{"formula": "isolated system of one neutral iron atom and one neutral tin atom", "case": "lowest electronic state found, unrestricted calculation", "xc": "scalar-relativistic PBE0", "remark": "unlike r2SCAN's", "2M_S at R = 0.3 Å": 2, "2M_S at R = 0.5 Å": 0.00, "2M_S at R = 0.7 Å": 0.00, "2M_S at R = 1.2 Å": 2}
{"formula": "an isolated pair of neutral Sr and Ru atoms", "case": "lowest electronic state found, spin-unrestricted", "xc": "scalar-relativistic r2SCAN", "2M_S at R = 0.3 Å": 0.00, "2M_S at R = 0.35 Å": 2, "2M_S at R = 0.7 Å": 0.00, "2M_S at R = 0.8 Å": 0.00, "2M_S at R = 0.9 Å": 0.00, "2M_S at R = 1 Å": 0.00}
{"formula": "an isolated pair of neutral Zn and Lu atoms", "case": "lowest electronic state found, spin-unrestricted", "xc": "scalar-relativistic LDA", "remark": "unlike r2SCAN's", "2M_S at R = 0.4 Å": 1, "2M_S at R = 0.45 Å": 1, "2M_S at R = 2 Å": 1}
{"formula": "isolated system of one neutral argon atom and one neutral scandium atom", "case": "lowest electronic state found, unrestricted calculation", "xc": "scalar-relativistic ωB97M-V", "remark": "unlike r2SCAN's", "2M_S at R = 1 Å": 3}
{"formula": "isolated system of one neutral zinc atom and one neutral cesium atom", "case": "lowest electronic state found, unrestricted calculation", "xc": "scalar-relativistic r2SCAN", "2M_S at R = 3.5 Å": 1, "2M_S at R = 3.75 Å": 1}
{"formula": "an isolated pair of neutral Be and Ir atoms", "case": "lowest electronic state found, spin-unrestricted", "xc": "scalar-relativistic r2SCAN", "2M_S at R = 1.6 Å": 1}
{"formula": "isolated system of one neutral zinc atom and one neutral tungsten atom", "case": "lowest electronic state found, unrestricted calculation", "xc": "scalar-relativistic ωB97M-V", "remark": "unlike r2SCAN's", "2M_S at R = 1.3 Å": 2}
{"formula": "isolated system of one neutral titanium atom and one neutral xenon atom", "case": "lowest electronic state found, unrestricted calculation", "xc": "scalar-relativistic r2SCAN", "2M_S at R = 0.25 Å": 2, "2M_S at R = 0.4 Å": 2, "2M_S at R = 0.45 Å": 2, "2M_S at R = 0.5 Å": 2, "2M_S at R = 0.6 Å": 2, "2M_S at R = 0.7 Å": 2}
{"formula": "isolated system of one neutral molybdenum atom and one neutral platinum atom", "case": "lowest electronic state found, unrestricted calculation", "xc": "scalar-relativistic r2SCAN", "2M_S at R = 1.4 Å": 2, "2M_S at R = 1.5 Å": 2, "2M_S at R = 1.6 Å": 2, "2M_S at R = 1.8 Å": 4, "2M_S at R = 2 Å": 4, "2M_S at R = 2.2 Å": 4}
{"formula": "isolated system of one neutral boron atom and one neutral lead atom", "case": "lowest electronic state found, unrestricted calculation", "xc": "scalar-relativistic r2SCAN", "2M_S at R = 0.5 Å": 1, "2M_S at R = 0.6 Å": 1, "2M_S at R = 0.7 Å": 1, "2M_S at R = 0.8 Å": 1, "2M_S at R = 0.9 Å": 1, "2M_S at R = 1 Å": 1}
{"formula": "isolated system of one neutral gallium atom and one neutral ruthenium atom", "case": "lowest electronic state found, unrestricted calculation", "xc": "scalar-relativistic r2SCAN", "2M_S at R = 0.7 Å": 1, "2M_S at R = 0.8 Å": 1, "2M_S at R = 0.9 Å": 1, "2M_S at R = 1 Å": 1, "2M_S at R = 1.1 Å": 1, "2M_S at R = 1.2 Å": 1}
{"formula": "an isolated pair of neutral Mg and Sr atoms", "case": "lowest electronic state found, spin-unrestricted", "xc": "scalar-relativistic ωB97M-V", "remark": "unlike r2SCAN's", "2M_S at R = 0.7 Å": 2, "2M_S at R = 0.8 Å": 2, "2M_S at R = 0.9 Å": 2, "2M_S at R = 1 Å": 2, "2M_S at R = 2.6 Å": 0.00, "2M_S at R = 2.8 Å": 0.00}